Computed values

Task: estimate the DFT-LDA result for ZrO2 with the monoclinic P21/c structure, N incorporated on 3.12% of anion sites, O-site vacancies (1.56%) providing charge compensation (coherent with the polar phase's (111) plane at +2% biaxial strain, in its own energetically preferred orientation, Zr32O61N2 simulation cell) (remark: not checked against measurements).
Answer: theoretical energy band gap (counting any defect levels) 3.19 eV

Task: estimate the DFT-LDA result for m-phase HfO2 with P21/c symmetry (εxx = εyy = -3% referred to the polar phase's (111) plane, this phase's own lowest-energy orientation) (remark: not checked against measurements; the monoclinic phase is strongly distorted).
Answer: theoretical energy band gap 4.39 eV

Q: What does DFT (PBEsol) give for polar orthorhombic (Pca21) ZrO2 with In on 6.25% of the cation sites and compensating vacancies on 1.56% of the O sites ((001) film at 0% biaxial strain, one quasi-random Zr30In2O63 cell) (remark: not checked against measurements)?
A: The theoretical energy band gap (counting any defect levels) is 3.42 eV.

Task: estimate the G0W0@r2SCAN on r2SCAN+rVV10 geometries result for ZrO2 (Pca2₁) ((001) layer biaxially strained by +1%) (remark: not checked against measurements).
Answer: theoretical energy band gap 5.74 eV

Task: estimate the r2SCAN+rVV10 result for an (010)-oriented 180° domain boundary in polar orthorhombic Hf0.5Zr0.5O2, space group Pca2_1 (with the tetragonal pattern reversed and the polar layers in register, which is locally Pbca, cations ordered in planes that alternate along c, at -3% biaxial strain across the polar axis) (remark: not checked against measurements).
Answer: theoretical energy band gap (of a single domain, on the supercell's k-mesh) 4.49 eV, theoretical energy band gap (with the walls, on the supercell's k-mesh) 4.48 eV, VBM position relative to the single-domain VBM -0.02 eV and CBO relative to a single domain -0.03 eV

Q: What does HSE06 on r2SCAN+rVV10 geometries give for the polar Pca2₁ phase of ZrO2 with 6.25 cat.% Zn and compensating vacancies on 3.12% of O sites (σ = 0, single SQS configuration, Zr30Zn2O62) (remark: not checked against measurements)?
A: The theoretical energy band gap (counting any defect levels) is 5.13 eV.

Task: estimate the HSE06 on r2SCAN+rVV10 geometries result for a parallel bilayer of H-WTe2 on H-MoTe2 in AbA BcB stacking (sites labeled bottom to top, uppercase for anions and lowercase for cations, strained to the same lattice parameter) (remark: not checked against measurements).
Answer: theoretical energy band gap 1.28 eV

Task: estimate the HSE06 on r2SCAN+rVV10 geometries result for charge-compensated La-doped tetragonal Hf0.5Zr0.5O2 (P42/nmc) with La on 18.8% of cation sites and vacancies on 4.69% of O sites (σ = 0, single SQS configuration, Hf13Zr13La6O61) (remark: not checked against measurements; the tetragonal cell is distorted, and is tetragonal only on average; nearer to cubic than to tetragonal).
Answer: theoretical energy band gap (counting any defect levels) 5.15 eV